DFT results

formula, functional, remark, result
C-doped InAs–47% GaAs (doping level 10^16.1 cm⁻³) annealed at 400 °C after growth at 500 °C in 10^−1 bar of hydrogen at anion share 0.5, VASP (PBEsol), an upper limit, log₁₀ of the solute saturation concentration in cm⁻³ 10.00
"InAs incorporating 47% GaAs and 10^16.1 zinc atoms per cm³, grown at 750 °C with anion share 0.2 under a hydrogen pressure of 10^−1 bar and subsequently heat-treated at 400 °C", HSE (33% exact exchange) defect and phase energies with PBEsol corrections in mass action, -, log₁₀ of the solute saturation concentration in cm⁻³ 19.49; supersaturation Δμ -1.01 eV